| compound | system | functional | remark | d(Cl-Al) in the product for the intended bond [Å] |
|---|---|---|---|---|
| α-AlF3(01-12) at its fivefold site | ligand transfer F* + SiCl4 → Cl* + SiFCl3, which hands Cl to a top Al atom (originally bonded to 5 F; already with 1 Cl in place of as many F), 1.92 nm² cell | r2SCAN+rVV10 | other bonds change too; the ligand ends on another atom | 3.67 |